DFT results

With HSE06-D3(BJ)//r2SCAN+rVV10, we obtain for the etch step (*Si)2(*SiF)Si• + CCl4(g) → (*Si)2(*SiF)SiCl + CCl3(g) (the dangling bond taking Cl from CCl4) on Si(100)(2×1)-F, one F atop each dimer atom (1.18 nm² cell) (remark: not checked against measurements) an adsorption energy before reaction (negative if bound) of -0.48 eV, an overall reaction energy, separated reactants to separated products of -1.31 eV, a reaction energy before product desorption, relative to the separated reactants of -1.56 eV and a product desorption energy of 0.24 eV. Calculations on the etch step (*CH2)(*O)2SiF + CH3F(g) → (*O)2SiF2 + *CH2(CH3) (CH3F breaking the Si-C back bond; CH2 in place of one of the site's O neighbours) on hydroxylated low-cristobalite SiO2(101) with 4.9 non-geminal silanols per nm² (1.63 nm² cell) with HSE06-D3(BJ)//r2SCAN+rVV10 (remark: not checked against measurements) yield an adsorption energy before reaction (negative if bound) of -0.33 eV. Calculations on the reaction SiH2Cl2(g) + H* → SiHCl2* + H2(g) (exchange with a surface group; the two bonds swap partners) at a surface Ge atom on Ge(110):H (1.36 nm² cell) with ωB97M-V//r2SCAN+rVV10 (remark: not checked against measurements) yield an adsorption energy before reaction (negative if bound) of -0.28 eV, a reaction energy ΔE, separated reactants → separated products of -0.33 eV, a reaction energy ΔE, separated reactants → adsorbed products (before desorption) of -0.38 eV and a desorption energy of the gaseous product of 0.05 eV. Calculations on the etch step F2(g) → F (on a further Si and a further Ge) + F (on its neighbour Ge), with the surface's Si-Ge parted (the first reaction of F2 near the Ge-Ge back bond of (*Ge)2(*SiF)GeF) on Si0.5Ge0.5(100)-(2×1), with one F on each dimer atom (1.22 nm² cell) with r2SCAN+rVV10 (remark: not checked against measurements; one random arrangement of the alloy) yield an adsorption energy before reaction (negative if bound) of -0.28 eV and a reaction energy relative to the separated reactants of -5.06 eV. Calculations on the etch step CCl4(g) → CCl3 (near the surface, with no covalent bond to it) + Cl (on 1 Si), where the CCl3 is held as a cation (CCl4 breaking its C-Cl bond) on bare β-Si3N4(0001) (1.50 nm² cell) with r2SCAN+rVV10 (remark: not checked against measurements; the surface is metastable, as it has a lower form) yield a reactant adsorption energy (negative if bound) of -0.92 eV and a product energy relative to the separated reactants of -1.13 eV. Calculations on the reaction H(g) + NH2* → NH* + H2(g) (abstraction by a radical) at a surface C atom on otherwise H-covered 4H-SiC(000-1) (a neighbouring C bears H, 0.98 nm² cell) with RPBE//r2SCAN+rVV10 (remark: not checked against measurements) yield a reactant adsorption energy (negative if bound) of 0.01 eV, an overall reaction energy ΔE (isolated reactants → isolated products) of -0.71 eV, a ΔE (separated reactants → adsorbed products, before desorption) of -0.72 eV and a desorption energy of the gas-phase product of 0.00 eV.